DFT results

Cd4ZnSe2Te3 (Imm2, no. 44) was studied in BEEF-vdW, where its effective mass of electrons equals 0.06 m_0.
Within HSE06+D3, an atomically thin sheet of InGeTe3 (R-3, no. 148) (1 monolayer) (remark: doubtful) is found to have an effective mass of electrons of 0.40 m_0.
An atomically thin sheet of tungsten molybdenum sulfide WMo4S10 (Cm, no. 8) (1 monolayer) was studied in HSE12, where its effective mass of electrons equals 0.35 m_0.
Na3Sr2CaSb2Bi (Amm2, no. 38) was studied in AM05, where its effective mass of electrons equals 0.10 m_0.
the lithium vanadium selenide LiVSe2 (R3m, no. 160) was studied in r²SCAN, where its effective mass of electrons equals 1.05 m_0.
the magnesium mercury zinc telluride Mg2HgZnTe4 (P3m1, no. 156) was studied in SG4, where its effective mass of electrons equals 0.07 m_0.
Within GGA-PBEsol, K2LiBP2 (C2/m) is found to have an effective mass of electrons of 0.74 m_0.
Within r²SCAN, Sn2OFBr (Cmme) is found to have an effective mass of electrons of 0.33 m_0.
Within LDA (VWN), AcFBrI (R3m) is found to have an effective mass of electrons of 0.64 m_0.
CsRbH2Br4 (I422) was studied in SCAN+rVV10, where its effective mass of electrons equals 0.36 m_0.
BaSrNi2O6 (P-6m2) was studied in HISS+SOC (remark: doubtful), where its effective mass of electrons equals 1.31 m_0.
Within LDA, an atomically thin sheet of BiSbTe3 (Pmn21, no. 31) (2L) is found to have an effective mass of electrons of 0.14 m_0.
A sheet of GeO (Imm2) (1 layer) was studied in r²SCAN+rVV10, where its effective mass of electrons equals 0.61 m_0.
Within HSE, an atomically thin sheet of Pb2GeBr6 (P-31m, no. 162) (4L) is found to have an effective mass of electrons of 0.34 m_0.
Within r²SCAN+D3(BJ), a sheet of In4Se3S (P2/m) (2 layers) is found to have an effective mass of electrons of 0.19 m_0.
Mg3HfTi2N6 (C2/m) was studied in GGA-PBEsol (remark: doubtful), where its effective mass of electrons equals 0.39 m_0.
Within LDA, the cadmium zinc telluride Cd4ZnTe5 (I-4, no. 82) is found to have an effective mass of electrons of 0.05 m_0.
Within r²SCAN, Ag6P2TeS7 (Pm, no. 6) is found to have an effective mass of electrons of 0.25 m_0.
the lithium barium tantalum nitride Li3Ba2TaN4 (C2/c, no. 15) was studied in MS0, where its effective mass of electrons equals 0.95 m_0.
Within r²SCAN, MgWO4 (I41/a) is found to have an effective mass of electrons of 1.37 m_0.
MgCd3Ti4N8 (P1) was studied in r²SCAN, where its effective mass of electrons equals 1.48 m_0.
the cesium rubidium manganese oxide Cs2RbMnO4 (Imm2, no. 44) was studied in r²SCAN (remark: doubtful), where its effective mass of electrons equals 5.29 m_0.
the platinum silver sulfide Pt2AgS3 (P-3m1, no. 164) was studied in r²SCAN (remark: doubtful), where its effective mass of electrons equals 0.27 m_0.
Within GGA-PBEsol, the indium tantalum niobium oxide In2TaNbO8 (C2, no. 5) is found to have an effective mass of electrons of 1.93 m_0.